- gaseous TaF4(OH), name: tetrafluoro(hydroxo)tantalum: ωB97M-V without VV10//ωB97X-D3(BJ) permanent dipole moment 2.21 D
- gaseous SeCl(OtBu): PBE0-D3(BJ) dipole moment μ 2.57 D, E_HOMO -6.51 eV, computed HOMO-LUMO separation 4.66 eV, zero-point vibrational correction 333.8 kJ mol⁻¹, standard molar entropy S°_m(298 K) 403 J/(mol K), strongest infrared absorption peak, harmonic wavenumber 887 cm⁻¹
- gaseous Ni(C6H14NO)2 (C6H14NO has SMILES CN(C)C(C)(C)C[O-]), from the crystal with space group Pbca, 4 formula units per primitive cell: rev-vdW-DF2 permanent dipole moment 0.00 D, harmonic wavenumber of the lowest-frequency vibrational mode 36 cm⁻¹, Ni-O bond length (avg.) 1.847 Å, Ni-N bond length (avg.) 1.944 Å
- an isolated pair of neutral F and Mg atoms, lowest electronic state found, positive if the Mg end is positive: scalar-relativistic r2SCAN (remark: the basis may hold a barely bound electron too tightly) electric dipole moment at an internuclear distance of 0.125 Å -0.29 D
- gaseous B(iPr)3: PBE0-D3(BJ) dipole moment μ 0.00 D, E_HOMO -7.51 eV, computed HOMO-LUMO separation 7.05 eV, zero-point vibrational correction 749.3 kJ mol⁻¹, standard molar entropy S°_m(298 K) 473 J/(mol K), strongest infrared absorption peak, harmonic wavenumber 3029 cm⁻¹
- gaseous Hf(iPr)Cl3: PBE0-D3(BJ) dipole moment μ 1.61 D, E_HOMO -7.50 eV, computed HOMO-LUMO separation 5.88 eV, zero-point vibrational correction 250.0 kJ mol⁻¹, standard molar entropy S°_m(298 K) 456 J/(mol K), strongest infrared absorption peak, harmonic wavenumber 391 cm⁻¹
- gaseous HfCl4(py), name: tetrachloro(pyridine)hafnium: ωB97M-V without VV10//ωB97X-D3(BJ) permanent dipole moment 8.12 D
- single gas-phase pair of neutral N and Zr atoms, lowest state found, positive when the dipole vector (− to +) points toward Zr: scalar-relativistic r2SCAN electric dipole moment at an internuclear distance of 0.15 Å 0.91 D, electric dipole moment at an internuclear distance of 0.2 Å 0.86 D, electric dipole moment at an internuclear distance of 0.25 Å -0.12 D, electric dipole moment at an internuclear distance of 0.3 Å -0.03 D, electric dipole moment at an internuclear distance of 0.35 Å 0.30 D, electric dipole moment at an internuclear distance of 0.4 Å 0.57 D
- gaseous [InH3]2: PBE0-D3(BJ) dipole moment μ 0.00 D, E_HOMO -8.41 eV, computed HOMO-LUMO separation 7.06 eV, zero-point vibrational correction 99.9 kJ mol⁻¹, standard molar entropy S°_m(298 K) 321 J/(mol K), strongest infrared absorption peak, harmonic wavenumber 1219 cm⁻¹
- gaseous BH3(CO), name: carbonyltrihydridoboron: ωB97M-V without VV10//ωB97X-D3(BJ) permanent dipole moment 1.63 D
- gaseous SiF4(NCMe), NCMe: acetonitrile: PBE0-D3(BJ) dipole moment μ 5.39 D, E_HOMO -9.88 eV, computed HOMO-LUMO separation 9.37 eV, zero-point vibrational correction 154.3 kJ mol⁻¹, standard molar entropy S°_m(298 K) 422 J/(mol K), strongest infrared absorption peak, harmonic wavenumber 1031 cm⁻¹
- single gas-phase pair of neutral Ag and Re atoms, lowest state found, positive when the dipole vector (− to +) points toward Re: scalar-relativistic r2SCAN electric dipole moment at an internuclear distance of 0.4 Å -1.43 D, electric dipole moment at an internuclear distance of 0.45 Å 1.33 D, electric dipole moment at an internuclear distance of 0.5 Å 1.37 D, electric dipole moment at an internuclear distance of 0.6 Å -0.36 D, electric dipole moment at an internuclear distance of 0.7 Å 2.50 D, electric dipole moment at an internuclear distance of 0.8 Å 2.51 D
- gaseous ZrOCl, name: chlorooxozirconium: ωB97M-V without VV10//ωB97X-D3(BJ) permanent dipole moment 5.29 D
- gaseous N(OH), name: hydroxonitrogen: ωB97M-V without VV10//ωB97X-D3(BJ) permanent dipole moment 2.20 D
- single gas-phase pair of neutral Co and Cs atoms, lowest state found, positive when the dipole vector (− to +) points toward Cs: scalar-relativistic r2SCAN electric dipole moment at an internuclear distance of 0.3 Å -1.10 D, electric dipole moment at an internuclear distance of 0.35 Å 0.77 D, electric dipole moment at an internuclear distance of 0.4 Å -0.57 D, electric dipole moment at an internuclear distance of 0.45 Å -0.09 D, electric dipole moment at an internuclear distance of 0.5 Å -0.42 D, electric dipole moment at an internuclear distance of 0.6 Å -0.25 D
- gaseous CH2=CMeCOOMe, name: methyl methacrylate: ωB97M-V without VV10//ωB97X-D3(BJ) permanent dipole moment 1.76 D, mean static electronic polarisability 10.6 Å^3
- an isolated pair of neutral Fe and Cs atoms, lowest electronic state found, positive if the Cs end is positive: scalar-relativistic r2SCAN electric dipole moment at an internuclear distance of 2.2 Å 6.27 D, electric dipole moment at an internuclear distance of 2.4 Å 6.59 D, electric dipole moment at an internuclear distance of 2.6 Å 6.79 D
- an isolated pair of neutral Br and Sr atoms, lowest electronic state found, positive if the Sr end is positive: scalar-relativistic r2SCAN electric dipole moment at an internuclear distance of 0.3 Å -1.16 D, electric dipole moment at an internuclear distance of 0.35 Å -1.85 D, electric dipole moment at an internuclear distance of 0.4 Å 0.73 D, electric dipole moment at an internuclear distance of 0.45 Å 0.57 D, electric dipole moment at an internuclear distance of 0.5 Å -0.82 D, electric dipole moment at an internuclear distance of 0.6 Å 1.38 D
- gaseous TiEt: PBE0-D3(BJ) (remark: a ground state's spin is unsure) dipole moment μ 1.61 D, E_HOMO -4.56 eV, computed HOMO-LUMO separation 3.04 eV, zero-point vibrational correction 162.7 kJ mol⁻¹, standard molar entropy S°_m(298 K) 309 J/(mol K), strongest infrared absorption peak, harmonic wavenumber 3010 cm⁻¹
- gaseous Li(dmae), dmae: 2-dimethylaminoethoxo: PBE0-D3(BJ) dipole moment μ 5.48 D, E_HOMO -5.35 eV, computed HOMO-LUMO separation 4.72 eV, zero-point vibrational correction 379.7 kJ mol⁻¹, standard molar entropy S°_m(298 K) 359 J/(mol K), strongest infrared absorption peak, harmonic wavenumber 1164 cm⁻¹
- gaseous Mo(vinyl)F5, name: pentafluoro(vinyl)molybdenum: ωB97M-V without VV10//ωB97X-D3(BJ) permanent dipole moment 3.00 D
- gaseous TaS2, name: tantalum disulfide: ωB97M-V without VV10//ωB97X-D3(BJ) permanent dipole moment 5.12 D
- gaseous Co(allyl), name: (allyl)cobalt: ωB97M-V without VV10//ωB97X-D3(BJ) permanent dipole moment 2.71 D
- an isolated pair of neutral Te and Au atoms, lowest electronic state found, positive if the Au end is positive: scalar-relativistic r2SCAN electric dipole moment at an internuclear distance of 1.5 Å 0.83 D, electric dipole moment at an internuclear distance of 1.6 Å 1.12 D, electric dipole moment at an internuclear distance of 1.8 Å 1.44 D, electric dipole moment at an internuclear distance of 2 Å 1.56 D, electric dipole moment at an internuclear distance of 2.2 Å 1.56 D, electric dipole moment at an internuclear distance of 2.4 Å 1.49 D
- gaseous Ga2(OSiMe3)2H4, from the crystal with space group C2/c, 2 formula units per primitive cell, hypothetical packing copied from the Al analogue: rev-vdW-DF2 permanent dipole moment 0.08 D, Ga-O bond length (avg.) 1.967 Å
- gaseous Si(CH3)3(OOSi(OSiH3)3): ωB97X-D3(BJ) total dipole moment 2.54 D
- gaseous [Sc(SiH3)3]2: PBE0-D3(BJ) dipole moment μ 0.09 D, E_HOMO -6.54 eV, computed HOMO-LUMO separation 3.08 eV, zero-point vibrational correction 381.5 kJ mol⁻¹, standard molar entropy S°_m(298 K) 641 J/(mol K), strongest infrared absorption peak, harmonic wavenumber 830 cm⁻¹
- gaseous AsH2(tBu): PBE0-D3(BJ) dipole moment μ 1.11 D, E_HOMO -7.02 eV, computed HOMO-LUMO separation 6.68 eV, zero-point vibrational correction 359.8 kJ mol⁻¹, standard molar entropy S°_m(298 K) 355 J/(mol K), strongest infrared absorption peak, harmonic wavenumber 2185 cm⁻¹
- single gas-phase pair of neutral V and In atoms, lowest state found, positive when the dipole vector (− to +) points toward In: scalar-relativistic r2SCAN electric dipole moment at an internuclear distance of 0.25 Å -0.12 D, electric dipole moment at an internuclear distance of 0.3 Å 1.69 D, electric dipole moment at an internuclear distance of 0.35 Å 1.53 D, electric dipole moment at an internuclear distance of 0.4 Å 1.49 D, electric dipole moment at an internuclear distance of 0.45 Å 1.19 D, electric dipole moment at an internuclear distance of 0.5 Å 0.25 D
- gaseous CuCl(thf), name: chloro(tetrahydrofuran)copper: ωB97M-V without VV10//ωB97X-D3(BJ) permanent dipole moment 9.67 D
- gaseous OsO3(OH)2: ωB97X-D3(BJ) total dipole moment 2.06 D
- gaseous Al(OSiH2OSiH2OCH(CH3)2)(CH3)2: ωB97X-D3(BJ) total dipole moment 4.72 D